Computed values

PBEsol (partly with r2SCAN force constants) + T-matrix and Boltzmann transport gives a tellurium atom occupying a carbon lattice site (TeC) in zinc-blende SiC (1 × 10²⁰ cm⁻³ defects in the +1 charge state, 1 unpaired electron each, excluding scattering by free carriers) (remark: the same calculation in r2SCAN missed its lab check on dopants that give free carriers; leaves out scattering by the defect's spin or reorientation) an avg. phonon-defect scattering rate (ΔM only, f = 2 THz) of 1.8 ns⁻¹, an avg. phonon-defect scattering rate (ΔM only, f = 3 THz) of 17 ns⁻¹, an avg. phonon-defect scattering rate (ΔM only, f = 4 THz) of 170 ns⁻¹, an avg. phonon-defect scattering rate (ΔM only, f = 6 THz) of 190 ns⁻¹, an avg. phonon-defect scattering rate (ΔM only, f = 8 THz) of 73 ns⁻¹ and an avg. phonon-defect scattering rate (ΔM only, f = 12 THz) of 88 ns⁻¹.
PBEsol (partly with r2SCAN force constants) + T-matrix and Boltzmann transport predicts that a tin atom occupying a germanium lattice site (SnGe) in zinc-blende Ge0.5Si0.5 (ordered model, charge q = 0, n_def = 1×10²⁰ cm⁻³) (remark: the same calculation in r2SCAN missed its lab check; the real, disordered material conducts heat much less well) has an avg. phonon-defect scattering rate (ΔM only, f = 0.5 THz) of 0.0050 ns⁻¹, an avg. phonon-defect scattering rate (ΔM only, f = 1 THz) of 0.097 ns⁻¹, an avg. phonon-defect scattering rate (ΔM only, f = 1.5 THz) of 0.75 ns⁻¹, an avg. phonon-defect scattering rate (ΔM only, f = 2 THz) of 7.2 ns⁻¹, an avg. phonon-defect scattering rate (ΔM only, f = 3 THz) of 21 ns⁻¹ and an avg. phonon-defect scattering rate (ΔM only, f = 4 THz) of 16 ns⁻¹.
HSE06 (partly with r2SCAN force constants) + T-matrix and Boltzmann transport predicts that a hafnium atom occupying a beryllium lattice site (HfBe) in wurtzite BeO (defects of charge +2 at 1 × 10²⁰ cm⁻³, no scattering by free electrons or holes) (remark: the same calculation in r2SCAN missed its lab check on dopants that give free carriers; rough, as a distortion around the defect is nearly unstable) has an avg. phonon-defect scattering rate (ΔM only, f = 3 THz) of 150 ns⁻¹, an avg. phonon-defect scattering rate (ΔM only, f = 4 THz) of 710 ns⁻¹, an avg. phonon-defect scattering rate (ΔM only, f = 6 THz) of 80 ns⁻¹, an avg. phonon-defect scattering rate (ΔM only, f = 8 THz) of 48 ns⁻¹, an avg. phonon-defect scattering rate (ΔM only, f = 12 THz) of 47 ns⁻¹ and an avg. phonon-defect scattering rate (ΔM only, f = 16 THz) of 66 ns⁻¹.
HSE06 (partly with r2SCAN force constants) + T-matrix and Boltzmann transport predicts that a gallium atom occupying an indium lattice site (GaIn) in wurtzite InN (charge state 0, 1×10²⁰ defects per cm³) (remark: the same calculation in r2SCAN missed its lab check) has an avg. phonon-defect scattering rate (ΔM only, f = 0.5 THz) of 0.0027 ns⁻¹, an avg. phonon-defect scattering rate (ΔM only, f = 1 THz) of 0.043 ns⁻¹, an avg. phonon-defect scattering rate (ΔM only, f = 1.5 THz) of 0.22 ns⁻¹, an avg. phonon-defect scattering rate (ΔM only, f = 2 THz) of 0.73 ns⁻¹, an avg. phonon-defect scattering rate (ΔM only, f = 3 THz) of 8.1 ns⁻¹ and an avg. phonon-defect scattering rate (ΔM only, f = 4 THz) of 20 ns⁻¹.